First-principles data

## PdAg3, (100) slab, film thickness ca. 12 Å, {0001} surface in the underlying hexagonal setting, Li substitution at the outermost Ag positions
r²SCAN results
work function: 3.75 eV

## CaSnN2 (R-3m, #166), (10-10) facet, 9.5 Å slab
PBEsol results
work function: 4.68 eV

## Y3Ni2CuAl3 (P-62m, #189), (10-10) facet, 18.1 Å slab
r²SCAN results
work function: 2.98 eV

## SrLa4Pt4, (100) slab, ~10 Å thick, indexed on the ordered crystal's axes, outermost La replaced by Sc
v2-sregTM results
work function: 3.33 eV